Simulation summary

When Ba2Cu6P3 (P-62m) is calculated with PBEsol, the bulk modulus is 48 GPa.
When Cu2HgSiSSe3 (Cm) is calculated with PBEsol (remark: without LO-TO splitting), the top optical phonon is 454 cm-1.
When a (10-10) slab of YCoGa (P-62m) (17.9 Å thick layer) is calculated with HSE06, the work function is 3.0 eV.
We ran r2SCAN on Nb substituting for Ti in a sheet of TiSn2S6 (1 in 4) and found that its work function is 6.2 eV.
We ran HSE06 on the B_N defect (site 1 of 2) in Ti2NbMo3N6 (R3) (on 1 of 24 sublattice sites) and found that its substitution energy is 1.9 eV.
When a (11-20) slab of TaWN2 (P3m1) (7.5 Å thick layer) is calculated with PBEsol (remark: doubtful: the cells may differ in a second way, such as a distortion that only some of them made, so their differences needn't come from the stated change), the density of states within about 0.2 eV of the Fermi level is 0.414 states/eV per atom.
We ran r2SCAN on YMn3AlGa3O12 (R-3) (remark: not the ground state) and found that its volume is 10 Å³/atom.
We ran PBEsol on PdFe5Pt (Cm) and found that its mean distance from Pt to its 12 nearest neighbours is 2.680 Å and its mean distance from Fe to its 12 nearest neighbours is 2.628 Å.
When the neutral Se_Sb defect (site 1 of 4) in Ge2Sb4SeTe7 (Pm) (supercell size: 28 atoms) is calculated with HSE06, the computed widest gap near the Fermi level is 0.351 eV and the computed gap between filled and empty levels is 0.000 eV.
We ran EAM (force field) on MgPdAg4Au2 (Fmmm) and found that its energy of mixing from MgPdAu6 and MgPdAg6 in the I4/mmm structure is 2.751 meV/atom.
We ran MACE-MPA-0 (machine-learned potential) on Cd substituting for Cu in Cs5CuO2Te (P4/mmm) (1 in 4) and found that its substitution energy is 0.8 eV.
We ran r2SCAN on a (010) slab of ZrPdSn (Pnma) (6.8 Å thick layer) (remark: doubtful: it includes the strain energy of another functional's geometry) and found that its surface energy is 1.5 J/m2.
We ran HSE03 on Be4Sn4P6BiSb (P1) (remark: doubtful: it includes the strain energy of another functional's geometry) and found that its energy of mixing from Be2Sn2P3Sb and Be2Sn2P3Bi in the C2 structure is 0.552 meV/atom.
When the (001) surface of NdSF (P4/nmm) (6.8 Å film) is calculated with HSE06 (remark: doubtful: it includes the strain energy of another functional's geometry), the surface energy is 0.5 J/m2.
When the Bi_Po defect in polonium(IV) oxide (Fm-3m) (on 1 of 16 sublattice sites) is calculated with r2SCAN, the net spin moment of the cell is 1 μB and the largest spin moment on one atom is 0.154 μB.
When TiVMo2Pd2 (Imma) is calculated with vdW-DF2 (remark: doubtful: it includes the strain energy of another functional's geometry), the energy of formation is -0.2 eV/atom.
We ran HISS on a (100) slab of Mg2Sn2GeO8 (C2/m) (10.0 Å thick layer) and found that its computed band gap is 5.4 eV.
We ran r²SCAN+rVV10 on the neutral V_Ti defect in ZrTi2Fe3 (P4/mmm) (supercell size: 54 atoms) (remark: doubtful) and found that its density of states within about 0.4 eV of the Fermi level is 0.335 states/eV per atom.
When the (100) surface of Zr2TiN2 (C2/m) (9.2 Å film) is calculated with r²SCAN+D3(BJ), the computed band gap is 0.0 eV.
When Mn5ZnGa2 (I4/mmm) is calculated with r2SCAN (remark: doubtful), the bulk modulus is 87 GPa.
When the Hf_Ti defect (14-fold site) in Ti5Si4 (P41212) (on 1 of 20 sublattice sites) is calculated with PBEsol, the density of states within about 0.4 eV of the Fermi level is 0.624 states/eV per atom.
When the Fe_Ir defect in MgScIrNi (F-43m) (on 1 of 8 sublattice sites) is calculated with PET-OMat-S (machine-learned potential), the substitution energy is 2.2 eV.
We ran WC on V8Ga4B3C (R3m) and found that its density of states within about 0.4 eV of the Fermi level is 0.500 states/eV per atom.
When a (100) slab of CuSbSe (Pmn21) (7.7 Å thick layer) is calculated with v2-sregTM, the density of states within about 0.2 eV of the Fermi level is 0.302 states/eV per atom.
When the Sb_Cr defect (9-fold site) in Cr5B2P (Fmmm) (on 1 of 20 sublattice sites) is calculated with LDA (remark: doubtful: it includes the strain energy of another functional's geometry), the substitution energy is 5.3 eV.
When the (100) surface of V10Mn (C2/m) (20.6 Å film) is calculated with r²SCAN+rVV10, the density of states within about 0.2 eV of the Fermi level is 1.359 states/eV per atom.
When FeRuP2 (C2) is calculated with WC, the density of states within about 0.4 eV of the Fermi level is 0.593 states/eV per atom.
When samarium oxide bromide (P4/nmm) is calculated with HSE06, the net moment is 1.7 μB/atom.
We ran N12 on the Sn_Bi defect in BaAgBiSe3 (P21/m) (on 1 of 4 sublattice sites) (remark: doubtful: the moment doesn't fit the electron count, so bands are partly filled on this k-mesh) and found that its computed widest gap near the Fermi level is 0.729 eV and its computed gap between filled and empty levels is 0.000 eV.
When the neutral Ru_Rh defect in YRuRh2C (P4/mmm) (supercell size: 30 atoms) is calculated with r²SCAN+D3(BJ)-ATM, the density of states within about 0.4 eV of the Fermi level is 0.503 states/eV per atom.
When a neutral O interstitial in Li2WF6 (P-31m) (27-atom cell) is calculated with LDA, the density of states within about 0.4 eV of the Fermi level is 0.581 states/eV per atom.
When a (100) slab of BaPdSi3 (I4mm) (4.4 Å thick layer) is calculated with r²SCAN+SOC, the density of states within about 0.2 eV of the Fermi level is 0.504 states/eV per atom.